- VZn3 in Cmcm, No. 63: TM N(E) within ~0.2 eV of EF 0.520 states/eV per atom, electron spin polarization in an energy window around EF -26.09 %, largest local magnetic moment (spin contribution) 0.797 μ_B
- Pt2IrSi3 in P4/mmm, No. 123: r2SCAN N(E) within ~0.2 eV of EF 0.400 states/eV per atom
- Zr4PdAg in I422, No. 97: r2SCAN+SOC N(E) within ~0.2 eV of EF 0.986 states/eV per atom
- Cu2HgGeSe2Te2 in Fmm2, No. 42, biaxially strained by +1.6% in the (010) plane: LDA N(E) within ~0.2 eV of EF 0.128 states/eV per atom, ΔE vs. the undeformed cell 4.279 meV per atom, ⟨σ∥⟩ (tension positive) 1.670 GPa
- Pd4S (tetrapalladium sulfide) in P-421c, No. 114, ε_[110] = -1%, uniaxial: r2SCAN N(E) within ~0.2 eV of EF 0.497 states/eV per atom, ΔE vs. the undeformed cell 0.566 meV per atom, stress along the uniaxial loading direction (positive for tension) -1.213 GPa
- LaCuIn3 in I4mm: HSE06 N(E) within ~0.2 eV of EF 0.272 states/eV per atom
- Ti7Ge in Pm-3, No. 200: PBEsol N(E) within ~0.2 eV of EF 1.661 states/eV per atom, VRH shear modulus G 33.22 GPa, Young's modulus (Voigt–Reuss–Hill average) 91.22 GPa, C11 168.5 GPa, C12 95.32 GPa, C44 31.14 GPa
- MgNiTh2N4 in Pmm2, No. 25, +3% shear, axes [001] and [100]: mTASK N(E) within ~0.2 eV of EF 0.149 states/eV per atom
- NbIrTiAl in F-43m, No. 216, at the lattice parameters of NbIrCuAl: MN15-L N(E) within ~0.2 eV of EF 0.211 states/eV per atom, average band velocity magnitude at EF 3.047 10⁵ m/s, electron spin polarization in an energy window around EF 84.38 %, largest local magnetic moment (spin contribution) 1.578 μ_B
- WH (tungsten monohydride) in P63/mmc, No. 194, biaxially strained by -4.5% in the (0001) plane: HSE06 N(E) within ~0.2 eV of EF 0.329 states/eV per atom, average band velocity magnitude at EF 5.043 10⁵ m/s, ΔE vs. the undeformed cell 77.46 meV per atom, ⟨σ∥⟩ (tension positive) -33.70 GPa
- TiNbMoSi5 in P4/mmm, No. 123: LDA N(E) within ~0.2 eV of EF 0.783 states/eV per atom
- Nb4InB2P in P-6m2, No. 187: optB88-vdW N(E) within ~0.2 eV of EF 0.255 states/eV per atom
- In3AlPSb3 in P3m1, No. 156: revTPSS N(E) within ~0.2 eV of EF 0.048 states/eV per atom
- Zr2InZn in P4/mmm, No. 123: WC N(E) within ~0.2 eV of EF 0.910 states/eV per atom, average band velocity magnitude at EF 2.733 10⁵ m/s
- TiIr in P4/mmm, No. 123: AM05 N(E) within ~0.2 eV of EF 0.981 states/eV per atom, average band velocity magnitude at EF 4.254 10⁵ m/s
- BaAl3Si in I4mm, No. 107: rev-vdW-DF2 N(E) within ~0.2 eV of EF 0.329 states/eV per atom
- SrMo2Si2C in P4/mmm: PBEsol N(E) within ~0.2 eV of EF 0.487 states/eV per atom, VRH shear modulus G 103.3 GPa, Young's modulus (Voigt–Reuss–Hill average) 253.7 GPa, C11 382.3 GPa, C12 79.00 GPa, C13 70.64 GPa
- Mg3Al in Pm-3m, No. 221: PBEsol N(E) within ~0.2 eV of EF 0.409 states/eV per atom, isotropically averaged Drude plasma energy 8.042 eV, ρ × λ (directional average) 8.666 10⁻¹⁶ Ω m²
- Zr2Ag3 in P4/nmm, No. 129, biaxially strained by -2% in the (100) plane: r2SCAN N(E) within ~0.2 eV of EF 0.558 states/eV per atom, ΔE vs. the undeformed cell 3.736 meV per atom, ⟨σ∥⟩ (tension positive) -1.538 GPa
- CrB4 (chromium tetraboride) in Immm, No. 71, biaxially strained by -0.8% in the (001) plane: HSE06 N(E) within ~0.2 eV of EF 0.060 states/eV per atom, ΔE vs. the undeformed cell 2.045 meV per atom, ⟨σ∥⟩ (tension positive) -5.847 GPa
- BaZn4Ge2Si in P4/mmm, No. 123: HSE03 N(E) within ~0.2 eV of EF 0.165 states/eV per atom
- Pd3Au in I4/mmm, No. 139, P = 2 GPa: r2SCAN N(E) within ~0.2 eV of EF 1.492 states/eV per atom, average band velocity magnitude at EF 2.488 10⁵ m/s
- Sr2NiCu in Amm2: r2SCAN N(E) within ~0.2 eV of EF 0.528 states/eV per atom, average band velocity magnitude at EF 4.421 10⁵ m/s, isotropically averaged Drude plasma energy 3.526 eV, ρ × λ (directional average) 21.53 10⁻¹⁶ Ω m²
- TaTiCN in R3m, No. 160: PBEsol N(E) within ~0.2 eV of EF 0.327 states/eV per atom, average band velocity magnitude at EF 6.841 10⁵ m/s, isotropically averaged Drude plasma energy 6.842 eV, ħω_p,ab 7.454 eV, bare c-axis plasma frequency ωp,c 5.415 eV, ρ × λ (directional average) 8.207 10⁻¹⁶ Ω m²
- Zr6AgGa in Pm-3, No. 200: WC N(E) within ~0.2 eV of EF 0.957 states/eV per atom
- antiperovskite Sc3SnC: LDA N(E) within ~0.2 eV of EF 0.507 states/eV per atom
- Mg2Sc2Au4B in I4/mmm, on the lattice of Mg2Sc2Ir4B: MGGAC N(E) within ~0.2 eV of EF 0.499 states/eV per atom
- Rh2InSn in P4/mmm, No. 123: LAK N(E) within ~0.2 eV of EF 0.499 states/eV per atom
- Ni2SnIn in P4/mmm, No. 123: optB88-vdW N(E) within ~0.2 eV of EF 0.362 states/eV per atom, average band velocity magnitude at EF 6.742 10⁵ m/s
- BaRhAg2 in R-3m, No. 166: BEEF-vdW N(E) within ~0.2 eV of EF 0.525 states/eV per atom, average band velocity magnitude at EF 4.803 10⁵ m/s
- La2InGe in Amm2: PBEsol N(E) within ~0.2 eV of EF 1.028 states/eV per atom, average band velocity magnitude at EF 2.240 10⁵ m/s, VRH shear modulus G 27.32 GPa, Young's modulus (Voigt–Reuss–Hill average) 70.84 GPa, isotropically averaged Drude plasma energy 2.635 eV, ρ × λ (directional average) 19.55 10⁻¹⁶ Ω m²
- Fe2P-type Pd2Ge, -3% equibiaxial strain in (0001), other strain components zero: PBEsol N(E) within ~0.2 eV of EF 0.200 states/eV per atom, ΔE vs. the undeformed cell 35.89 meV per atom, ⟨σ∥⟩ (tension positive) -14.31 GPa